Simulation summary

When Pd substituting for Si (PdSi) in beta-Si3N4 in P6_3/m, No. 176 (charge 0, spin 1, about C1 symmetry) is calculated with DD-PBE0 on HSE06 geometries (remark: the ground state is unsure), the net spin magnetization summed over all N sites is 1.10 electrons, the net spin magnetization summed over all Pd sites is 0.83 electrons and the net spin magnetization summed over all Si sites is 0.07 electrons.